First-principles data

Within r2SCAN+rVV10, ZnIn2S4 (#186) is found to have a mean electron effective mass of 0.18 electron masses.
K2PtBr4 (#123) was studied in r2SCAN+rVV10, where its mean electron effective mass equals 0.69 electron masses.
Within r²SCAN, CaGa2Ge2O8 (#2) is found to have a mean electron effective mass of 0.36 electron masses.
Within r²SCAN, orthorhombic HgO is found to have a mean electron effective mass of 1.23 electron masses.
TaIrSn (F-43m) was studied in r2SCAN+rVV10, where its mean electron effective mass equals 0.32 electron masses.
Within r²SCAN, CaYAlO4 (#107) is found to have a mean electron effective mass of 0.60 electron masses.
Within r²SCAN, Ba2TiPoO6 (R-3) is found to have a mean electron effective mass of 1.94 electron masses.
Li2ThN2 (#147) was studied in r2SCAN+rVV10, where its mean electron effective mass equals 1.45 electron masses.
Within r²SCAN, Zn3(BO3)2 (#15) is found to have a mean electron effective mass of 0.45 electron masses.
PtSbP (#198) was studied in r²SCAN, where its mean electron effective mass equals 1.27 electron masses.
Within r2SCAN+D4, BC2N (Pmm2) is found to have a mean electron effective mass of 0.44 electron masses.
Within r2SCAN+rVV10, Ba2Cd2As3 (C2/m) is found to have a mean electron effective mass of 0.30 electron masses.
Within r²SCAN, Si12O23 (#1) is found to have a mean electron effective mass of 0.76 electron masses.
LuCl3 (#194) was studied in r2SCAN+D4, where its mean electron effective mass equals 0.81 electron masses.
CaHgO2 (R-3m) was studied in r2SCAN+rVV10, where its mean electron effective mass equals 0.65 electron masses.
NaMgP (#62) was studied in r²SCAN, where its mean electron effective mass equals 0.24 electron masses.